Ti₃Pt₅ (Ibam), r2SCAN-relaxed structure, a < c < b; LAK; ballistic conductance per area (across the (111) plane) 0.382 ×10¹⁵ S/m²
ZrCu₂Cd (Fm3̄m), geometry optimized at the r²SCAN level; LAK; ballistic conductance per area (across the (001) plane) 0.440 ×10¹⁵ S/m²; ballistic conductance per area (across the (110) plane) 0.464 ×10¹⁵ S/m²; ballistic conductance per area (across the (111) plane) 0.483 ×10¹⁵ S/m²
a-InGaZnO (In:Ga:Zn = 1:1:4), O atom (bonded to 2 Ga and 1 Zn; 3.82 Å from the defect) at an O vacancy holding one H (charge -1; as H on metal; the missing O was bonded to 1 In and 3 Zn; nearest metals Ga at 1.5 Å, In at 1.8 Å, Zn at 2.5 Å, Zn at 2.6 Å and Zn at 3.3 Å); LAK on r2SCAN geometries (remark: such values missed their lab check; a learned potential made the glass; metals trap two of the electrons, and in HSE06 such forms are almost never as stable as charge +1); quadrupole coupling C_Q of ¹⁷O 4.95 MHz
beta-Ga2O3 (C2/m), Ni on Ga's site, on the Ga site with 6 O neighbours at a mean 2.00 Å, net spin 1 μB at charge 0 and 2 μB at charge -1; HISS (remark: this method missed its lab check); transition level above valence band (0/-1) 2.04 eV; transition level below conduction band (0/-1) 3.35 eV
rutile-type TiO₂–GeO₂ superlattice with (100) interfaces, 7/1 cation-layer period, stress-free, P2/m symmetry, axes of the parent rutile cell; LDA (remark: the same calculation in r2SCAN+rVV10 missed its lab check; undoped rutile TiO2 comes out much too soft); soft-mode frequency along a 193 cm-1; soft-mode frequency along b 164 cm-1; soft-mode frequency along c 118 cm-1; soft-mode share of the ionic permittivity along a 0.49; soft-mode share of the ionic permittivity along b 0.83; soft-mode share of the ionic permittivity along c 0.39
β-Si₃N₄, As dopant on a N site, charge -1, spin 1/2, on the N site with 3 Si at a mean 1.74 Å, about C1 symmetry, nucleus: N with 3 Si at 1.71 to 1.76 Å, 1.76 Å from the atom with the most spin; r2SCAN on HSE06 geometries (remark: this charge is never the stable one); net spin on the atom (in its Voronoi cell) 0.098 electrons
freestanding (100)-oriented antipolar Pbca Hf₀.₅Zr₀.₅O₂ thin film with a thickness of 6 cation layers, indexed with a = 10.0 Å, b = 5.2 Å, c = 5.1 Å, Hf and Zr on alternating planes, each surface with 1 × (2 F in place of one O) per 27 Å²; one-shot HSE06 on r2SCAN+rVV10 orbitals and geometries (remark: not checked against measurements; the k-mesh can miss a band edge); electron affinity (from the bulk band edge, mean of both faces) 4.07 eV
gas-phase reaction PtHMe(cod) → Pt(cod) + CH4, cod: 1,5-cyclooctadiene; transition-state theory on CCSD(T)//PBE0-D3(BJ) (remark: not checked against measurements; the saddle lies below the separated products); log10 of the high-pressure rate constant in s⁻¹ (200 °C) 0.2; log10 of the high-pressure rate constant in s⁻¹ (300 °C) 3.2; log10 of the high-pressure rate constant in s⁻¹ (400 °C) 5.0
c-BN, P dopant on a B site, defect charge +1, spin moment 1 μ_B, 1×10²⁰ defects per cm³, phonon-electron scattering not included; HSE06 (partly with r2SCAN force constants) + T-matrix and Boltzmann transport (remark: the same calculation in r2SCAN missed its lab check on dopants that give free carriers; the defect's scattering is probably a little low; leaves out scattering by the defect's spin or reorientation); mean phonon-defect scattering rate (3 THz) 0.10 ns⁻¹; mean phonon-defect scattering rate (4 THz) 0.34 ns⁻¹; mean phonon-defect scattering rate (6 THz) 2.1 ns⁻¹; mean phonon-defect scattering rate (8 THz) 9.4 ns⁻¹; mean phonon-defect scattering rate (12 THz) 160 ns⁻¹; mean phonon-defect scattering rate (16 THz) 120 ns⁻¹
PdP₂ (C2/c); optB88-vdW//rev-vdW-DF2 (remark: not checked against measurements; counts from a falsely ferromagnetic state of an element); harmonic enthalpy of formation at 298 K (from solid Pd and black phosphorus) -0.432 eV/atom
amorphous In-Ga oxide (In:Ga = 1:5), Ga atom (bonded to 5 O at 1.84 to 2.25 Å), defect-free, quenched sample 2; r2SCAN with semicore states (remark: such values missed their lab check; a learned potential made the glass); quadrupole coupling C_Q of ⁷¹Ga -21.1 MHz
the aqueous cleavage of the Si-C bond of Si(OH)3-CH2SiH3 (a cluster model of SiC or SiCO) by F⁻ with NH4⁺, 3 further explicit waters, etchant at 1 mol/L, its parts already together, associative path; ωB97M-V/C-PCM//B3LYP-D4 (remark: this method missed its lab check; the change with temperature is unreliable); log10 of the Eyring rate per bond in s⁻¹ (80 °C, 1 mol/L of preassociated etchant) -8.6
gas-phase dissociation HMe-amd → Me-amd + H, parent molecule: N,N'-dimethylacetamidine; CCSD(T)//ωB97X-D3(BJ) (remark: not checked against measurements); bond dissociation energy at 0 K 4.04 eV
clean (100)-oriented TiN surface, reaction MoO2Cl2 → MoO2Cl* + Cl* at a full inhibitor layer of pyridine (bound by pyridine → C5H4N* + ½ H2; 4.5 per nm²), less one molecule per cell,, supercell area 1.78 nm², p_gas = 10 Pa; transition-state theory on r2SCAN+rVV10 (remark: not checked against measurements; from a constrained structure, not a true saddle; the adsorbed precursor is ionized, so this holds only at about one per cell; the product can fall back, so it assumes a further step that takes 1 s; with estimated vibrations); log10 of the net rate per site in s⁻¹, ignoring competing reactions (250 °C) 4.2; log10 of the net rate per site in s⁻¹, ignoring competing reactions (400 °C) 1.0; log10 of the net rate per site in s⁻¹, ignoring competing reactions (550 °C) -1.8
Cl* on Si-terminated Mo₃Si(110) with C₆H₆* preadsorbed at a coverage of 3.0 nm⁻², 2.03 nm² surface supercell; RPBE//rev-vdW-DF2 (remark: the same calculation in rev-vdW-DF2 missed its lab check on clean surfaces; the clean surface's cell may differ in width); change in adsorption energy from the clean surface (positive if weaker) 0.17 eV
gaseous SbO2Br, name: bromodioxoantimony; ωB97M-V without VV10//ωB97X-D3(BJ) (remark: not checked against measurements); mean static electronic polarizability 9.90 Å³
a bilayer of H-WSTe (Te-W-S from the bottom) on MoSe2 in AbA AbA stacking, sites lettered from the bottom, anions in capitals, strained to a common lattice; HSE06-D3(BJ) on r2SCAN+rVV10 geometries (remark: not checked against measurements; sensitive to the layer spacing, which this method didn't relax); energy relative to AbA BcB stacking 130.62 meV per unit cell
O-vacancy defect in a-In-Ga-Zn-O of metal composition In:Ga:Zn = 2:1:1 (atomic), 171-atom supercell, sample 4, E_F at the CBM, referenced to ½O₂; HISS (remark: a learned potential made the glass; not checked against measurements); formation energy at the most stable site (charge 0) 2.85 eV
gas-phase reaction Al(CH3CH(CH3)O)(CH3)2 + Si(NH2)4 → Al(CH3)2(NH2) + Si(NH2)3(OCH(CH3)2), second reactant: a molecular model of an amino group; surface modeled: silicon nitride; PBE0-D3(BJ)//ωB97X-D3(BJ) (remark: not checked against measurements; the pair has a much lower bound form, so the molecule may stay on the site instead); reaction enthalpy at 298 K -3.2 kJ/mol
third intermediate in the aqueous cleavage of the Si-O bond of SiF3-OSi(OH)3 (a cluster model of SiO2) by HF with H3PO4, 3 further explicit waters, etchant at 1 mol/L, its parts already together, associative path; at this point: adduct; B3LYP-D4/C-PCM; Si-O distance (bond to the leaving group) 1.884 Å
ZrAs₂ (Pnma), r2SCAN-optimized geometry with lattice parameters b < a < c; r²SCAN; ballistic conductance per area (across the (111) plane) 0.108 ×10¹⁵ S/m²
bixbyite In2O3 (Ia-3), Hf on In's site, charge +1, on the In site with 6 O at 2.13 to 2.23 Å, atom: O with 1 Hf at 2.08 Å and 3 In at 2.19 to 2.30 Å, 2.1 Å from the defect; r²SCAN; Bader charge of O (ground state) -1.31 e; change in the Bader charge of O (from the perfect crystal) -0.02 e
Σ11 (441)/(-2-25)[1-10] asymmetric tilt grain boundary in bcc Ta; r²SCAN (remark: not checked against measurements); work of cleaving the perfect crystal on the boundary's planes 5.70 J/m²
gas-phase ligand-exchange reaction PtCl₂(CO)₂ + SiH(CH₃)₃ → PtHCl(CO)₂ + SiCl(CH₃)₃; ωB97X-D3(BJ); reaction entropy at 298 K and 1 bar 12.6 J/(mol K); zero-point contribution to the reaction enthalpy 0.4 kJ/mol